Simulation summary

Experiment gives unstrained Al2Ru (Fddd) a density of 6.206 g/cm³ (X-ray).
Task: estimate the GGA-PBE result for Al2Ru (space group No. 139) (-1.5% [100] uniaxial strain).
Answer: lattice parameter c 8.513 Å, D_calc 6.145 g/cm3, mean nearest-neighbour distance 2.600 Å, minimum first-shell distance around Ru 2.600 Å, distance from ruthenium to the furthest atom in its first coordination sphere 3.168 Å and mean transverse strain ε_trans 0.437 %

Task: estimate the r2SCAN meta-GGA result for BaI3K (space group No. 62).
Answer: hole conductivity effective mass (directional harmonic mean) 1.151 m₀ and E − E(P4/mbm) -68.40 meV atom⁻¹